Simulation summary

ZrLi4S4 (space group C2/m) by DFT (r2SCAN) => electron DOS effective mass 2.6 m_0, NC (300 K) 1.1e+20 cm^-3, energy offset of the second conduction band from the first 1.38 eV, hole mass 0.69 m_0, effective hole mass for density of states calculations 1.1 m_0, effective density of states in the valence band at 300 K 2.8e+19 cm^-3